Computed values

Q: What does HSE06 give for a selenium-on-chlorine substitution (site 2 of 2) in TlCdCl$_{3}$ (space group Imma) (1 in 18)?
A: The theoretical width of the largest electronic gap close to E$_{F}$ is 1.359 eV, the theoretical E$_{gap}$ (HOMO-LUMO) is 1.359 eV, the total spin magnetic moment of the cell is 1 μB and the maximum spin magnetic moment on a single atom is 0.620 μB.

Task: estimate the LDA result for a neutral germanium vacancy (site 2 of 2) in SnSi$_{3}$C$_{2}$Ge$_{2}$ (space group P3m1) (32-atom cell).
Answer: DOS within ~0.4 eV of E$_{F}$ 0.171 states/eV per atom

Q: What does HISS give for the (101) surface of CaRhAsF (space group P4/nmm) (10.8 Å film)?
A: The theoretical bandgap is 0.00 eV.

Q: What does r2SCAN+D3(BJ) give for wurtsalt ZnZrN$_{2}$?
A: The theoretical width of the largest electronic gap close to E$_{F}$ is 2.485 eV and the theoretical E$_{gap}$ (HOMO-LUMO) is 2.485 eV.

Task: estimate the r2SCAN+D3(BJ) result for a two-dimensional crystal of MoReS$_{4}$ (space group C2/m) (1 layer).
Answer: theoretical bandgap 0.00 eV

Q: What does r2SCAN give for the (110) surface of MoPt2Cu (space group P4/mmm) (7.8 Å film)?
A: The surface formation energy is 2.45 J/m2.

Task: estimate the PBEsol result for a neutral Pd vacancy (site 2 of 2) in ZrPd3 (space group I4/mmm) (32-atom cell, Zr-rich).
Answer: defect formation energy 1.23 eV

Q: What does PBEsol give for the (110) face of Pd$_{3}$Te$_{2}$ (space group Cmcm) (3.7 Å film)?
A: The electron work function is 4.60 eV.